With GGA-PBEsol, we obtain for the (100) surface of Ba3AuAg3 (space group C2/m) (11.2 Å film) a surface energy of 0.50 J/m2.
With GGA-PBEsol, we obtain for InGaPSb (0 1 0) (space group No. 8) (4.2 Å slab) an ionization potential of 5.12 eV.
Calculations on Bi substituting for Tc in Ag2TcI6 (space group R-3) (1 in 4) with r²SCAN+rVV10 yield a density of states within about 0.4 eV of the Fermi level of 0.791 states/eV per atom.
Calculations on substitutional Pb on the In site (site 1 of 2) in Y3Sc3In2N8 (space group No. 6) (1 of 4 replaced) with MACE-MPA-0 (machine-learned potential) yield a substitution energy of 1.57 eV.
With r²SCAN+SOC, we obtain for a neutral Bi-site vacancy in PtBi2Se (space group No. 166) (relative to the pure elements, supercell of 28 atoms) (remark: doubtful: it includes the strain energy of another functional's geometry) a formation energy of 1.78 eV.
With optB88-vdW, we obtain for substitutional Ag on the Pt site in PtCu3 (space group No. 221) (1 of 8 replaced) a density of states within about 0.4 eV of the Fermi level of 0.391 states/eV per atom.
With HSE06 hybrid DFT, we obtain for a (010)-cut slab of Mg2Zn3Al2 (thickness ≈ 10 Å, indices referred to the ordered cell, Ag substituted for the outermost Mg) a calculated band gap of 0.00 eV.
With HSE06 hybrid DFT, we obtain for a neutral Pd antisite on the Sc site (11-fold site) in Sc5Pd2As (space group No. 69) (relative to the pure elements, supercell of 32 atoms) (remark: doubtful: it includes the strain energy of another functional's geometry) a formation energy of 0.02 eV.